{"compound": "tantalum heminitride (Ta2N)", "space_group": "P-31m, no. 162", "system": "Br interstitial (Br_i), most stable interstitial site, Br with 6 Ta + 3 N neighbours, Ta/N host atoms relaxed away from ideal sites", "method": "r2SCAN", "nearest Br–Ta separation [Å]": 2.34, "nearest Br–N separation [Å]": 2.81, "off-center displacement of Br from the vacancy at the nearest ideal N site [Å]": 0.83, "shortest Br–V_Ta distance [Å]": 1.5}
{"compound": "TaC", "space_group": "Fm-3m", "system": "Br trapped at a vacancy of C, Br next to 6 Ta and 12 C", "method": "r2SCAN", "nearest Br–Ta separation [Å]": 2.54, "nearest Br–C separation [Å]": 3.15, "off-center displacement of Br from the vacancy at the nearest ideal C site [Å]": 0.00}